Q: What does DFT (PBEsol) give for a nanosheet of molybdenum disulphide (MoS2) (fixed MoSe2 cell)?
A: The ⟨dNN⟩ is 2.423 Å, the out-of-plane distance between the outermost atoms is 3.037 Å and the average nearest-neighbor distance at the 3-coordinate S site is 2.423 Å.

Q: What does DFT (PBEsol) give for B3NP2 (space group Imm2, #44) (+3% (100) biaxial strain, out-of-plane dimension fixed)?
A: The ⟨dNN⟩ is 1.745 Å, the distance from nitrogen to the closest atom in its first coordination shell is 1.611 Å and the longest N–neighbour distance in the first coordination sphere is 1.748 Å.

Q: What does DFT (PBE) give for ordered Ta1.5Nb0.5O5 (space group Pm, #6) (-3.6% (010) biaxial strain, out-of-plane dimension fixed)?
A: The ⟨dNN⟩ is 1.921 Å, the distance from niobium to the closest atom in its first coordination shell is 1.893 Å and the longest Nb–neighbour distance in the first coordination sphere is 2.111 Å.

Q: What does DFT (PBE) give for TiCoSi (space group P-62m, #189) (uniaxial strain ∥ [1-100]: -3%, transverse dimensions constant)?
A: The ⟨dNN⟩ is 2.377 Å, the distance from titanium to the closest atom in its first coordination shell is 2.539 Å and the longest Ti–neighbour distance in the first coordination sphere is 3.079 Å.

Q: What does DFT (PBE) give for GeSe2 (space group Fdd2) (+2.25% biaxial strain in the (001) plane, other dimensions held)?
A: The ⟨dNN⟩ is 2.404 Å, the distance from germanium to the closest atom in its first coordination shell is 2.402 Å and the longest Ge–neighbour distance in the first coordination sphere is 2.416 Å.

Task: estimate the DFT (PBE) result for Tl3SbTe3 (space group R3m, #160) (under +1.5% shear between [1-100] and [0001]).
Answer: ⟨dNN⟩ 3.066 Å, distance from antimony to the closest atom in its first coordination shell 2.831 Å and longest Sb–neighbour distance in the first coordination sphere 2.832 Å

Task: estimate the DFT (PBE) result for Zr3Nb3C2N4 (space group P4mm) (+3% biaxial strain in the (001) plane, other dimensions held).
Answer: ⟨dNN⟩ 2.244 Å, distance from zirconium to the closest atom in its first coordination shell 2.250 Å and longest Zr–neighbour distance in the first coordination sphere 2.349 Å

Q: What does DFT (PBEsol) give for a nanosheet of ordered Zr0.5Ti0.5S3 (strained +3% along both in-plane axes)?
A: The ⟨dNN⟩ is 2.301 Å, the out-of-plane distance between the outermost atoms is 5.642 Å, the distance from zirconium to the closest atom in its first coordination shell is 2.574 Å and the longest Zr–neighbour distance in the first coordination sphere is 2.727 Å.

Q: What does DFT (PBEsol) give for V2NbMoO8 (space group Cmmm) (+1.6% uniaxial strain along [001], other dimensions held)?
A: The ⟨dNN⟩ is 1.954 Å, the distance from vanadium to the closest atom in its first coordination shell is 1.943 Å and the longest V–neighbour distance in the first coordination sphere is 1.972 Å.

Q: What does DFT (PBEsol) give for Au2AgIn (space group P-6m2, #187) (remark: doubtful)?
A: The ⟨dNN⟩ is 2.740 Å, the length of lattice vector a is 4.241 Å and the cell parameter along the c axis is 5.411 Å.

Task: estimate the DFT (PBEsol) result for Ga3P2As (space group P3m1, #156) (under +1.5% shear between [11-20] and [0001]).
Answer: ⟨dNN⟩ 2.366 Å, distance from gallium to the closest atom in its first coordination shell 2.351 Å and longest Ga–neighbour distance in the first coordination sphere 2.446 Å

Task: estimate the DFT (PBEsol) result for ScYGa2N4 (space group Pm, #6) (fixed ScInGa2N4 cell).
Answer: ⟨dNN⟩ 1.976 Å and average nearest-neighbor distance at the 4-coordinate Y site 2.191 Å

Q: What does DFT (PBEsol) give for Bi4NO4Br (space group C2/m, #12) (uniaxial strain ∥ [010]: -4.5%, transverse dimensions constant)?
A: The ⟨dNN⟩ is 2.292 Å, the distance from oxygen to the closest atom in its first coordination shell is 2.169 Å and the longest O–neighbour distance in the first coordination sphere is 2.437 Å.

Q: What does DFT (PBE) give for calcium hafnate (CaHfO3) (space group Pm-3m, #221) (fixed SrHfO3 cell)?
A: The ⟨dNN⟩ is 2.241 Å and the average nearest-neighbor distance at the 12-coordinate Ca site is 2.926 Å.

Task: estimate the DFT (r2SCAN) result for Ge2ZrSiO6 (space group P4/mmm, #123) (fixed Ge2ZrTiO6 cell).
Answer: ⟨dNN⟩ 2.026 Å and average nearest-neighbor distance at the 6-coordinate Si site 1.899 Å

Q: What does DFT (PBEsol) give for In2GaSb3 (space group Imm2, #44) (uniaxial strain ∥ [010]: +1.6%, transverse dimensions constant)?
A: The ⟨dNN⟩ is 2.718 Å, the distance from antimony to the closest atom in its first coordination shell is 2.667 Å and the longest Sb–neighbour distance in the first coordination sphere is 2.832 Å.